Compound, System, Theory, Remark, Result
isolated Au adatom on Co(0001) under 1.5% biaxial tensile strain, -, RPBE, not checked against measurements, lowest-barrier direction's hop activation energy 0.079 eV
wet-etch step in which aqueous OH⁻ breaks the W-O bond of the WO3 cluster model WO2(OH)-OWO2OH, "1 M etchant, +6 explicit H2O, hydrolytic cleavage", ωB97M-V/SMD//B3LYP-D4, "this method missed its lab check; includes the metal's uptake of water; the metal may hold too few waters; forms with a further bridge, which can be much lower, were left out", ΔE_elec of the reactant complex vs. separated reactants -214.4 kJ/mol; Eel(TS) − ΣE_el(isolated reactants) for W–O cleavage -173.9 kJ/mol
initially bare Cu(111) after adding 9.1 Cl per nm², "one impact of a neutral 15 eV Ar atom, incident along the normal, aimed at a point 0.1 Å from the highest atom, which is Cl, on a line that passes 0.11 Å from Cl 1.6 Å above the top and 1.10 Å from Cu 0.4 Å below the top, slab at 0 K", r2SCAN molecular dynamics, "not checked against measurements; one trajectory, not a mean", Ar kinetic energy after reflection 1.02 eV; percentage of initial kinetic energy retained by the reflected argon 6.8 %; θ_out of reflected Ar w.r.t. the surface normal 12 deg; scattering angle θ of reflected argon (from the direction of incidence) 168 deg
an N vacancy near the interface of SiO2 on the polar faces of GaN, "3.2 Å into the GaN from interface 2, the N face, (000-1), of GaN against SiO2, at a site bonded to 4 Ga", HSE, one site in one model; a metastable level; not converged with the cell's size; this method missed its lab check, Fermi level above the amorphous SiO2 VBM at which charge states +2 and +1 have equal formation energy 1.86 eV; CTL (+2/+1) depth below the a-SiO2 CBM 5.61 eV